ordered Zr0.5Ti0.5Sb (R-3m, no. 166) was studied in PBEsol, where its DOS within ~0.2 eV of E_F equals 0.829 states/eV per atom, its mean carrier speed at the Fermi energy equals 3.496 10⁵ m/s, its G_H equals 42.21 GPa, its polycrystalline Young's modulus (Hill) equals 110.8 GPa, its single-crystal elastic constant C11 equals 154.7 GPa and its single-crystal elastic constant C12 equals 54.99 GPa.
TaNb6Au (Pm-3, no. 200) was studied in MACE-MPA-0 (machine-learned potential), where its formation energy equals -0.05 eV per atom.
KNaAsH (P3m1) was studied in PET-OMat-S (machine-learned potential), where its bulk modulus B_0 equals 15 GPa.
Within HSEsol, WNb (P21/m, no. 11) is found to have a volume per atom of 16.3 Å3/atom.
Within HSE06, Rb2WOCl5 (I4mm) (+1.5% uniaxial strain along [001], other dimensions held) is found to have a calculated bandgap of 0.00 eV.
SrSn2Sb2 (C2/m, no. 12) was studied in optB88-vdW, where its calculated bandgap equals 0.00 eV.
Within MACE-MPA-0 (machine-learned potential), W2Mo2GeSi7 (P4mm) is found to have a single-crystal elastic constant C44 of 161.7 GPa, a Poisson's ratio from the Hill-averaged bulk and shear moduli of 0.218, a v_L (polycrystal) of 7.730 km s⁻¹, a transverse wave speed c_T in a polycrystalline solid of 4.644 km s⁻¹ and a θ_D from elastic constants of 639.0 K.
Within HSE06, Zr2VSi2Ge (Cmmm) is found to have a calculated bandgap of 0.00 eV.